First-principles data

[r2SCAN+rVV10] SiMe3(NEt2) adsorbed on bare Mo(110), coverage 0.89 per nm², intact (remark: this method missed its lab check): adsorption energy E_ads (negative = exothermic) = -1.18 eV
[DFT (r2SCAN)] amorphous InGaZnO4 quenched at 3 K/ps, O atom (bonded to 1 In, 1 Ga and 1 Zn; to 2 In, 1 Ga and 1 Zn without the defect; 3.58 Å from the defect) at an O vacancy (charge +2; the missing O was bonded to 1 In, 1 Ga and 1 Zn; nearest metals Zn at 2.3 Å, Zn at 2.8 Å, Ga at 3.0 Å, Ga at 3.0 Å and In at 3.2 Å) (remark: not checked against measurements; a learned potential made the glass; without the cell's charged background, about 0.2 eV higher per unit of positive charge; with the core hole its sign may differ): initial-state O 1s core-level binding energy shift relative to the O average in the defect-free film = 0.01 eV, O 1s binding energy shift in the initial-state approximation, relative to the same atom without the defect = -0.37 eV
[RPBE at r2SCAN's lattice] c-silicon, Sn–N defect pair (Sn(Si)–N(i)), charge +1, Cs symmetry, local vibrational mode: the highest of 3 (remark: the structure may be metastable in r2SCAN): ω_harm (64-site cell, 1 k-point) = 925 cm-1
[ωB97M-V//r2SCAN+rVV10] amorphous HfO2 film surface with an areal OH density of 6.7/nm², reaction ZrCl4 → ZrCl3* + Cl*, 1.19 nm² cell (remark: r2SCAN+rVV10 missed its lab check on barriers; includes a surface proton's move; one patch of a glass that a learned potential made): energy barrier with respect to the adsorbed state = 0.92 eV
[RPBE//rev-vdW-DF2] CH3O adsorbed on Al/Ni-terminated NiAl(110), 0.94 nm² cell (remark: not checked against measurements; the surface itself rearranges; at best metastable in rev-vdW-DF2): adlayer formation energy per adsorbate at 11.7 nm⁻², from CH4(g), H2O(g) and H2(g) = 1.63 eV
[ωB97M-V//ωB97X-D3(BJ)] gas-phase ion-pair formation e⁻ + PHEt → PEt⁺ + H⁻ + e⁻ (remark: not checked against measurements): thermochemical threshold at 0 K = 10.46 eV
[rev-vdW-DF2//r2SCAN+rVV10] bare InP(110) following fluorine adsorption, 5.4 × 10¹⁴ cm⁻² F added, removal of one surface atom as PF3(g), 1.47 nm² cell (remark: not checked against measurements; a rebuilt layer, which a real surface needn't reach; an upper bound): removal energy at the easiest site found, with any ligands taken from the surface = 2.69 eV
[HSE06 on r2SCAN+rVV10 geometries] polar Pca2₁ phase of Hf0.5Zr0.5O2 with 12.5 cat.% Dy and compensating vacancies on 3.12% of O sites, stress-free, one quasi-random Hf14Zr14Dy4O62 cell, uniform polarization reversal with oxygen crossing the cation planes, through Pbcm (remark: 4f levels left out): theoretical band gap (at the transition state) = 4.79 eV